Computed values

formula; symmetry; theory; mean electron mass [electron masses]
monoclinic HfAs₂O₇; P2₁/c; r2SCAN meta-GGA; 0.59